K2AuSb (space group Cmcm), temperature: 600, doping: 19 by scattering in proportion to the density of states in PBEsol → thermoelectric power for 10¹⁹ electrons/cm³ at 600 K in the DOS scattering model -218 μV K⁻¹, thermoelectric power for 10¹⁹ holes/cm³ at 600 K in the DOS scattering model 403 μV K⁻¹